compound; space group; case; functional; result
Fe₅₃P; R32; -; r²SCAN; formation energy 0.12 eV per atom
YCu₂; Imma; (121) surface plane; r²SCAN; surface energy 1.23 J/m²
Zn₁₅Ti₁₆SnO₄₈; R3; -; r2SCANh; calculated band gap 1.02 eV
Mg₇Ga; Pmmn; elements: metals; r²SCAN; energy of the cheapest swap of two unlike atoms 0.16 eV
Y₂Co₂In; Cmmm; -; r²SCAN; "elongation of the equilibrium shape 1.03; flatness of the equilibrium shape 1.14; share of the equilibrium shape on its main form of face 28 %; mean surface energy of the equilibrium shape 1.301 J/m²; formation energy of a 5 nm particle -0.121 eV per atom; sphericity of the equilibrium shape 0.95"
Rh2HfSi; Fm-3m; -; r²SCAN; calculated band gap 0.00 eV
SnGeSe₂; Pmc2₁; -; HSE; "calculated least direct gap 1.48 eV; calculated band gap with spin-orbit coupling 1.10 eV"
Ca₃Al₈IrO₁₆; Cm; -; HSE; calculated band gap 3.20 eV
BaY₄Si₅O₁₇; P2₁/m; (010) surface plane; r²SCAN; surface energy 1.18 J/m²
CaAl2Si2-type BaCd₂As₂; -; La substituting for Ba; the study of a defect (r2SCAN, against HSE06's band edges); defect's formation energy in mid-gap, under the growth that favours it -0.03 eV
HgNi7Al16O32; Cm; -; r2SCAN+U; formation energy -2.70 eV per atom
Sr3MnRuO7; Cmcm; -; r²SCAN; "shear modulus 78 GPa; Young's modulus 194 GPa"